DFT results

A Ti atom (bonded to 6 N at 2.11 to 2.14 Å; 4.3 Å into the electrode from the electrode's outer plane) in a stack of amorphous Ta2O5 between TiN(001) electrodes with 5.2 more O per nm² was studied in r²SCAN ΔSCF (remark: atoms' shifts narrowly missed their lab check; one small model of the interface), where its core-level Ti 2p3/2 binding energy (from the Fermi level, calibrated to one measured line) equals 455.04 eV and its core-level Ti 2p binding-energy shift (relative to the mean line inside the electrode) equals -0.01 eV.
Within RPBE ΔSCF on r²SCAN+rVV10 geometries, a surface Ti atom (bonded to 8 Si, and to 2 C of the adsorbate; level with the adsorbate-free surface's top heavy atom) beside intact adsorbed thiophene on clean C54-TiSi2(001) slab (coverage 0.64 per nm²) (remark: its lab check passed, but had no case like this; the thin slab distorts; the surface is metastable, as it has a lower form; its calibration, in a metal, may not carry over) is found to have a core-level Ti 2p3/2 binding energy (from the Fermi level, calibrated to one measured line) of 453.80 eV.
Within PBEsol ΔSCF on r²SCAN+rVV10 geometries, a surface Ti atom (bonded to H and 5 N; 0.1 Å below the adsorbate-free surface's top heavy atom; one of 2 alike) beside intact adsorbed Si2H6 on clean TiN(100) (coverage 0.86 per nm²) (remark: its lab check passed, but had no case like this; its calibration, in a metal, may not carry over) is found to have a core-level Ti 2p3/2 binding energy (from the Fermi level, calibrated to one measured line) of 454.79 eV.
Within PBEsol ΔSCF on r²SCAN geometries, a Ti atom (bonded to 6 N at 2.07 to 2.17 Å; bonded to the added N; in the electrode's outer plane) at interstitial N (2.1 Å into the monoclinic HfO2(010) from the electrode's outer plane) in a stack of TiN(001)/m-HfO2(010)/TiN(001) stack (remark: atoms' shifts narrowly missed their lab check; one small model of the interface; the stack has a lower, rebuilt form; includes a wider rearrangement of the stack; atoms move off their sites) is found to have a core-level Ti 2p3/2 binding energy (from the Fermi level, calibrated to one measured line) of 455.74 eV, a core-level Ti 2p binding-energy shift (relative to the mean line inside the electrode without the defect) of 0.22 eV, an initial-state part of the Ti 2p shift (relative to the mean line inside the electrode without the defect) of 0.26 eV and a final-state (screening) part of the Ti 2p shift (relative to the mean line inside the electrode without the defect) of -0.04 eV.
A surface Ti atom (bonded to 5 O, and to N of the adsorbate; 0.9 Å below the adsorbate-free surface's top heavy atom) beside the adsorbed product of the step SiMe3(NMe2) → SiMe3* + NMe2* on bare TiO2 rutile (110) surface (coverage 0.87 per nm²) was studied in r²SCAN ΔSCF on r²SCAN+rVV10 geometries (remark: its lab check passed, but had no case like this; its calibration, in a metal, may not carry over; the product may have lower forms; less sure for a transition metal in a compound), where its core-level Ti 2p3/2 binding energy (from the vacuum level of the adsorbate-free surface, calibrated to one measured line) equals 463.18 eV.
Within PBEsol ΔSCF on r²SCAN geometries, a Ti atom (bonded to 6 N at 2.09 to 2.13 Å; 4.2 Å into the electrode from the electrode's outer plane against the amorphous SiO2) in a stack of amorphous HfO2 and amorphous SiO2 between TiN(001) electrodes with 1.7 more O per nm² (remark: atoms' shifts narrowly missed their lab check; one small model of the interface) is found to have a core-level Ti 2p3/2 binding energy (from the Fermi level, calibrated to one measured line) of 455.57 eV, a core-level Ti 2p binding-energy shift (relative to the mean line inside the electrode) of 0.00 eV, an initial-state part of the Ti 2p shift (relative to the mean line inside the electrode) of 0.00 eV and a final-state (screening) part of the Ti 2p shift (relative to the mean line inside the electrode) of 0.00 eV.
Within PBEsol ΔSCF on r²SCAN geometries, a Ti atom (bonded to 7 O at 2.08 to 2.23 Å and 1 Zr at 2.62 Å; 3.1 Å from the defect's centre; 2.5 Å into the orthorhombic Hf0.5Zr0.5O2 from the electrode's outer plane that the polarization points towards) at Al on N's site (in the electrode's outer plane that the polarization points towards) in a stack of orthorhombic Hf0.5Zr0.5O2 capacitor with TiN(111) electrodes and an excess of 5.6 oxygen atoms per nm² (remark: atoms' shifts narrowly missed their lab check; one small model of the interface; the oxide has a head-to-head domain wall; includes a wider rearrangement of the stack; atoms move off their sites) is found to have a core-level Ti 2p3/2 binding energy (from the Fermi level, calibrated to one measured line) of 455.21 eV, a core-level Ti 2p binding-energy shift (relative to the mean line inside the electrode without the defect) of -0.39 eV, an initial-state part of the Ti 2p shift (relative to the mean line inside the electrode without the defect) of -0.56 eV and a final-state (screening) part of the Ti 2p shift (relative to the mean line inside the electrode without the defect) of 0.17 eV.
Within PBEsol ΔSCF on r²SCAN+rVV10 geometries, a Ti atom (bonded to 4 Cl, and to 2 N of the surface) of intact adsorbed TiCl4 on clean AlN(10-10) (coverage 1.08 per nm²) (remark: its lab check passed, but had no case like this; partly dissociated, with a bond stretched by over 18%; its calibration, in a metal, may not carry over; less sure, as electrons probably drifted into a level that the hole pulls down; less sure for a transition metal in a compound) is found to have a core-level Ti 2p3/2 binding energy (from the vacuum level of the adsorbate-free surface, calibrated to one measured line) of 461.86 eV.
Within RPBE ΔSCF on r²SCAN+rVV10 geometries, a Ti atom (in I3Ti; bonded to 3 I, and to Ni of the surface) of reacted TiI4 (split into I3Ti (on Ni) and I (on Al and Ni)) on clean NiAl(110) (coverage 1.08 per nm²) (remark: its lab check passed, but had no case like this; its calibration, in a metal, may not carry over; other products may be lower; less sure for a transition metal in a compound) is found to have a core-level Ti 2p3/2 binding energy (from the Fermi level, calibrated to one measured line) of 454.82 eV.
Within LAK ΔSCF on r²SCAN geometries, a Ti atom (bonded to 4 N at 2.02 to 2.15 Å and 2 O at 2.03 to 2.22 Å; 2.2 Å from the defect's centre; in the electrode's outer plane) at an N vacancy (in the electrode's outer plane) in a stack of TiN(001)–amorphous Al2O3–TiN(001) junction with O added at an areal density of 5.2 nm⁻² (remark: atoms' shifts narrowly missed their lab check; one small model of the interface; the stack has a lower, rebuilt form; includes a wider rearrangement of the stack; atoms move off their sites) is found to have a core-level Ti 2p3/2 binding energy (from the Fermi level, calibrated to one measured line) of 455.74 eV and a core-level Ti 2p binding-energy shift (relative to the mean line inside the electrode without the defect) of 0.83 eV.
Within RPBE ΔSCF on r²SCAN+rVV10 geometries, a Ti atom (bonded to 4 Br, and to 3 Cu of the surface) of intact adsorbed TiBr4 on uncovered (111) face of copper (coverage 1.14 per nm²) (remark: its lab check passed, but had no case like this; its calibration, in a metal, may not carry over; less sure for a transition metal in a compound) is found to have a core-level Ti 2p3/2 binding energy (from the Fermi level, calibrated to one measured line) of 454.78 eV.
A Ti atom (bonded to 3 O at 1.78 to 2.32 Å and 2 N at 1.94 to 2.05 Å; 1.7 Å from the defect's centre; 0.8 Å outside the electrode's outer plane) at a Ti vacancy (in the electrode's outer plane) in a stack of TiN(001)/m-ZrO2(010)/TiN(001) stack with 5.5 extra O atoms per nm² was studied in PBEsol ΔSCF on r²SCAN geometries (remark: atoms' shifts narrowly missed their lab check; one small model of the interface; includes a wider rearrangement of the stack; atoms move off their sites), where its core-level Ti 2p3/2 binding energy (from the Fermi level, calibrated to one measured line) equals 456.62 eV, its core-level Ti 2p binding-energy shift (relative to the mean line inside the electrode without the defect) equals 1.13 eV, its initial-state part of the Ti 2p shift (relative to the mean line inside the electrode without the defect) equals 0.63 eV and its final-state (screening) part of the Ti 2p shift (relative to the mean line inside the electrode without the defect) equals 0.50 eV.
Within RPBE ΔSCF on r²SCAN+rVV10 geometries, a Ti atom (in Cl3Ti; bonded to 3 Cl, and to 2 O of the surface) of the adsorbed product of the step TiCl4 → TiCl3* + Cl* on 0.5 ML O(3-fold hollow)/Mo(110)-(2×1) (coverage 0.89 per nm²) (remark: its lab check passed, but had no case like this; its calibration, in a metal, may not carry over; the product may have lower forms; less sure for a transition metal in a compound) is found to have a core-level Ti 2p3/2 binding energy (from the Fermi level, calibrated to one measured line) of 455.57 eV.
A Ti atom (bonded to 4 Cl) of gaseous titanium tetrachloride (TiCl4) (isolated molecule) was studied in PBEsol ΔSCF on r²SCAN+rVV10 geometries (remark: its calibration, in a metal, may not carry over; less sure for a transition metal in a compound), where its core-level Ti 2p3/2 binding energy (from the vacuum level, calibrated to one measured line) equals 464.55 eV.
A Ti atom (in I3Ti; bonded to 3 I, and to 3 Si of the surface) of reacted TiI4 (split into I3Ti (on Si) and I (on Si)) on p(2×2) asymmetric-dimer reconstruction of clean Si(100) (coverage 0.85 per nm²) was studied in PBEsol ΔSCF on r²SCAN+rVV10 geometries (remark: its lab check passed, but had no case like this; its calibration, in a metal, may not carry over; other products may be lower; less sure, as electrons probably drifted into a level that the hole pulls down; less sure for a transition metal in a compound), where its core-level Ti 2p3/2 binding energy (from the vacuum level of the adsorbate-free surface, calibrated to one measured line) equals 459.91 eV.
Within HSE06 ΔSCF on r²SCAN+rVV10 geometries, a Ti atom (bonded to 4 N) of gaseous tetrakis(dimethylamido)titanium (Ti(NMe2)4) (isolated molecule) (remark: its calibration, in a metal, may not carry over; less sure for a transition metal in a compound) is found to have a core-level Ti 2p3/2 binding energy (from the vacuum level, calibrated to one measured line) of 460.57 eV.
A Ti atom (bonded to 4 I) of gaseous titanium tetraiodide (TiI4) (isolated molecule) was studied in RPBE ΔSCF on r²SCAN+rVV10 geometries (remark: its calibration, in a metal, may not carry over; less sure for a transition metal in a compound), where its core-level Ti 2p3/2 binding energy (from the vacuum level, calibrated to one measured line) equals 462.77 eV.